DFT results

- amorphous SiO2 with 4.1×10¹⁴ OH/cm², MoO2Cl2 adsorbed on a full inhibitor layer of CF3COOH (bound by CF3COOH + OH* → C2O2F3* + H2O; 3.4 per nm²), 1.45 nm² cell: ωB97M-V//r2SCAN+rVV10 (remark: not checked against measurements; one patch of a glass that a learned potential made; the slab has a lower form) adsorption energy of the intact molecule, negative when bound -0.48 eV
- clean TiN(100), H2 adsorbed, 1.16 nm² cell: rev-vdW-DF2//r2SCAN+rVV10 (remark: not checked against measurements) adsorption energy of the intact molecule, negative when bound -0.12 eV
- bare Ru(0001), methoxo(methyl)bis(methylcyclopentadienyl)hafnium adsorbed on a full inhibitor layer of butanal (bound by butanal → C4H7O* + ½ H2; 3.8 per nm²), 1.57 nm² cell: optB88-vdW//r2SCAN+rVV10 (remark: not checked against measurements) adsorption energy of the intact molecule, negative when bound -1.02 eV
- amorphous Ta2O5 with 4.7×10¹⁴ OH/cm², bis(acetylacetonato)dioxomolybdenum adsorbed, 1.27 nm² cell: r2SCAN+rVV10 (remark: not checked against measurements; one patch of a glass that a learned potential made; the slab has a lower form) adsorption energy of the intact molecule, negative when bound -1.95 eV
- amorphous HfO2 with 6.7×10¹⁴ OH/cm², bis(cyclopentadienyl)dimethylhafnium adsorbed on a full inhibitor layer of butanethiol (bound by BuSH + OH* → C4H9S* + H2O; 3.3 per nm²), less one molecule per cell,, 1.19 nm² cell: ωB97M-V//r2SCAN+rVV10 (remark: not checked against measurements; one patch of a glass that a learned potential made) adsorption energy of the intact molecule, negative when bound -0.94 eV
- amorphous Al2O3 with 7.2×10¹⁴ OH/cm², H2O adsorbed on a full inhibitor layer of ethanol (bound by EtOH + OH* → C2H5O* + H2O; 5.4 per nm²), 1.11 nm² cell: r2SCAN+rVV10 (remark: this method missed its lab check on layers' densities and losses; one patch of a glass that a learned potential made; the reference surface relaxed to a lower form; the slab has a lower form) adsorption energy of the intact molecule, negative when bound -0.86 eV
- clean W(110), MoCl5 adsorbed on a full inhibitor layer of aniline (bound by aniline → C6H6N* + ½ H2; 2.0 per nm²), less one molecule per cell,, 1.48 nm² cell: optB88-vdW//r2SCAN+rVV10 (remark: not checked against measurements) adsorption energy of the intact molecule, negative when bound -6.54 eV
- a-Si3N4 with 4.3 NH2/nm² and 4.3 NH/nm², (ethylcyclopentadienyl)(pyrrolyl)ruthenium adsorbed on a full inhibitor layer of acetic acid (bound by AcOH + NH2* → C2H3O2* + NH3; 4.3 per nm²), less one molecule per cell,, 1.16 nm² cell: HSE06-D3(BJ)//r2SCAN+rVV10 (remark: not checked against measurements; one patch of a glass that a learned potential made; the slab has a lower form) adsorption energy of the intact molecule, negative when bound -1.07 eV
- amorphous TiO2 with 4.1×10¹⁴ OH/cm², MoO2Br2 adsorbed, 1.46 nm² cell: ωB97M-V//r2SCAN+rVV10 (remark: not checked against measurements; one patch of a glass that a learned potential made) adsorption energy of the intact molecule, negative when bound -1.38 eV
- Si(100)-p(2×2) (bare surface, buckled dimers), SiCl4 adsorbed, 1.18 nm² cell: HSE06-D3(BJ)//r2SCAN+rVV10 (remark: not checked against measurements) adsorption energy of the intact molecule, negative when bound -0.63 eV
- clean Cu(111), (dimethylamino)trimethylsilane adsorbed, 0.88 nm² cell: r2SCAN+rVV10 adsorption energy of the intact molecule, negative when bound -0.93 eV
- clean Pt(111), Mo(CO)6 adsorbed, 1.07 nm² cell: rev-vdW-DF2//r2SCAN+rVV10 (remark: this method missed its lab check on desorption; a lower, reacted state exists; its electronic state is in doubt) adsorption energy of the intact molecule, negative when bound -2.25 eV